Simulation summary

Q: What does DFT-r2SCAN give for potassium yttrium copper telluride (KY2CuTe4) in Cmcm?
A: The density ρ is 5.22 g/cc, the energy above the convex hull of competing phases is 7 meV per atom and the cohesive energy is 4.13 eV per atom.

Task: estimate the r2SCAN+rVV10 result for thallium palladium iodide (Tl2PdI4) in P21/c.
Answer: energy above the convex hull of competing phases 32 meV per atom